According to DFT-r2SCAN, a Cr-on-Ge substitution (Cr(Ge)) in zinc-blende GeSi (space group F-43m) (ordered configuration, -1 charge state, 3 unpaired spins) (remark: rough, as its electronic state depends on the k-points) has a chromium–silicon distance for the 3 closest silicon neighbors of 2.40 Å, a Cr–Si stretching force constant for the 3 nearest Si neighbors of 7.4 eV/Å², an interatomic distance r(Cr–Si) to the 4th closest Si atom of 2.41 Å and a bond-stretching force constant k between Cr and its 4th closest Si atom of 8.0 eV/Å².